Computed values

Calculations on Ga in place of Si at the interface of Ti3SiC2(0001) on 4H-SiC(0001) (3.05×10¹⁴ per cm²) with r2SCAN (remark: the reference site may not be converged; a lone dopant may differ; an idealized interface; this method failed its lab check on Si and Ge) yield a difference in dopant formation energy, interface minus bulk 4H-SiC of -1.07 eV, an impurity segregation energy (interface minus bulk Ti3SiC2) of 1.24 eV and an impurity partitioning energy in Ti3SiC2 with respect to bulk 4H-SiC of -2.32 eV.

With HSE06, we obtain for substitutional Be on the Ge site at the GaAs/Ge(001) interface (sheet concentration of 1.55×10¹⁴ atoms/cm²) a segregation energy relative to bulk germanium of -0.60 eV.